Simulation summary

Nb2Sc4N3S3 (space group C2/c) by DFT-r2SCAN → average QTAIM atomic volume of Sc 9.4 Å3, average QTAIM atomic volume of Nb 13.5 Å3, average QTAIM atomic volume of N 13.1 Å3, average QTAIM atomic volume of S 21.1 Å3
NiYbC2 (space group Amm2) by DFT-r2SCAN → electronic DOS at the Fermi energy 1.19 per eV per atom
BaCa2MgAu4 (space group R-3m) by DFT-r2SCAN → elastic stiffness C11 54.1 GPa, elastic stiffness C12 41.5 GPa, elastic stiffness C13 28.3 GPa, elastic stiffness C33 43.7 GPa, elastic stiffness C44 12.5 GPa, elastic stiffness C14 5.2 GPa
AlSc2Ge (space group P21/m) by DFT-r2SCAN → spectral position of the reflectivity minimum 740 nm, reflectivity at the bottom of the spectral dip 41 %
FeAsTe (space group P21/c) by r2SCAN shifted to the HSE06 gap → long-wavelength index of refraction 4.17, optical permittivity ε_opt 17.4, real refractive index (589 nm) 5.06, optical birefringence (λ → ∞) 0.246, Δn at 589 nm 0.284, photon energy hν at the 1 per micron onset of direct absorption 1.71 eV
InBaGe (space group P3m1) by DFT-r2SCAN → incompressibility 40 GPa
InZn4Ca5 (space group P4/mmm) by DFT-r2SCAN → absorption cross section per unit volume of a small sphere in water from 400 to 700 nm 30 μm²/μm³, absorption cross section per unit volume of a small sphere in water from 700 to 1350 nm 7.8 μm²/μm³
Fe5MnMo2B2 (space group P4/mbm) by DFT-r2SCAN → volume per atom 10.8 Å3/atom
Al4PtCo3 (space group P4/mmm) by DFT-r2SCAN → minimum cobalt–aluminum bond distance d_min 2.47 Å, minimum platinum–aluminum bond distance d_min 2.57 Å
WEuRa2O6 (space group Fm-3m) by DFT-r2SCAN → absorptance averaged over the solar spectrum in the opaque limit 84 %, light transmittance τv of a 10 nm layer 97 %, average interband contribution to Im(ε) in the 800–2500 nm range 4.7
TlCoS2O8 (space group C2/m) by r2SCAN+U → Vzz at the Tl nucleus -6.09 ×10²¹ V/m², EFG asymmetry (Tl) 0.59, Vzz at the Co nucleus -17.4 ×10²¹ V/m², EFG asymmetry (Co) 0.87, magnitude of the Co quadrupole coupling constant 177 MHz, max. NQR freq. (Co) 34.9 MHz
Zn16AgY2 (space group R3m) by DFT-r2SCAN → Vzz at the Ag nucleus -1.51 ×10²¹ V/m², EFG asymmetry (Ag) 0.00
Cu2Ir2Ce3Si4 (space group Immm) by DFT-r2SCAN → average QTAIM atomic volume of Ce 20.2 Å3, average QTAIM atomic volume of Ir 21.0 Å3, average QTAIM atomic volume of Cu 17.5 Å3, average QTAIM atomic volume of Si 16.7 Å3
Au4Li15 (space group I-43d) by DFT-r2SCAN → incompressibility 30 GPa
V2MgSr3O9 (space group P-3m1) by r2SCAN + spin-orbit coupling → valence-band spin splitting Δv 0.00 meV, k-linear spin-splitting coefficient of the valence band 0.00 eV Å, spin splitting of the conduction band 0.00 meV, spin-splitting strength α in the conduction band 0.00 eV Å
AlSr3As3 (space group Cmce) by r2SCAN+rVV10 → G 26.7 GPa, E 67.5 GPa, Poisson ratio (ν) 0.27, density 4.29 g/cc, B 48.0 GPa, universal elastic anisotropy index 0.12 [experiment: AlSr3As3 (orthorhombic): density = 4.29 g/cm³ (200 K, from X-ray cell)]
Ga8Mo3 (space group C2/m) by DFT-r2SCAN → lightness in the CIE L*a*b* color space 77, redness (a*) -1, b* value -1, C* value in CIELAB color space 1
Au2CuBa8 (space group C2/m) by DFT-r2SCAN → density 4.51 g/cc
Mg12Sr (space group I4/mmm) by DFT-r2SCAN → plasma energy 4.41 eV, rms Fermi velocity ⟨v_F²⟩^(1/2) 6.94 ×10⁵ m/s, figure of merit ρ0λ 18.8 ×10⁻¹⁶ Ω m², min. plasma freq. 3.99 eV, max. plasma freq. 5.15 eV, resistivity × MFP along the best axis 15.1 ×10⁻¹⁶ Ω m²
Mn2LaC2 (space group Fddd) by DFT-r2SCAN → magnetization M 0.00 μB per atom
VNi3Cs2F12 (space group R-3m) by r2SCAN+U → magnitude of the Ni quadrupole coupling constant 30.7 MHz, max. NQR freq. (Ni) 15.4 MHz, Vzz at the V nucleus 10.5 ×10²¹ V/m², EFG asymmetry (V) 0.51, magnitude of the V quadrupole coupling constant 13.2 MHz, max. NQR freq. (V) 2.75 MHz
Ga3AgLa3Ge2 (space group P-62m) by DFT-r2SCAN → magnitude of the Ge quadrupole coupling constant 71.1 MHz, max. NQR freq. (Ge) 11.8 MHz
RbAgSrCl4 (space group P21/m) by r2SCAN+rVV10 → minimum silver–chlorine bond distance d_min 2.46 Å, minimum strontium–chlorine bond distance d_min 2.90 Å, minimum rubidium–chlorine bond distance d_min 3.12 Å
Sc2InC (space group R-3m) by DFT-r2SCAN → Vzz at the Sc nucleus 1.45 ×10²¹ V/m², EFG asymmetry (Sc) 0.00, magnitude of the Sc quadrupole coupling constant 7.73 MHz, max. NQR freq. (Sc) 1.66 MHz, Vzz at the In nucleus -31.4 ×10²¹ V/m², EFG asymmetry (In) 0.00